Simulation summary

Sc2RuCu [P4/mmm] was studied in DFT-r2SCAN, where its Sc 3d projected DOS at the Fermi level (states/eV per Sc atom) equals 0.50, its Ru 4d projected DOS at the Fermi level (states/eV per Ru atom) equals 0.30 and its Cu 3d projected DOS at the Fermi level (states/eV per Cu atom) equals 0.12.